{"compound": "gaseous Pd(allyl)2⁺", "system": "doublet, cation of: bis(allyl)palladium", "method": "ωB97X-D3(BJ)", "shortest centre–ligand Pd–C bond distance [Å]": 2.179, "longest center-to-ligand Pd–C distance [Å]": 2.252, "allyl-Pd-allyl angle [degrees]": 160}
{"compound": "gaseous PdCp⁺", "system": "triplet, cation of: (cyclopentadienyl)palladium", "method": "ωB97X-D3(BJ)", "shortest centre–ligand Pd–C bond distance [Å]": 2.290, "longest center-to-ligand Pd–C distance [Å]": 2.296}
{"compound": "gaseous Pd(allyl)(NH2)", "system": "name: (allyl)(amido)palladium", "method": "ωB97X-D3(BJ)", "shortest centre–ligand Pd–C bond distance [Å]": 2.065, "longest center-to-ligand Pd–C distance [Å]": 2.167, "d(Pd–N) [Å]": 1.929, "N-Pd-allyl angle [degrees]": 163}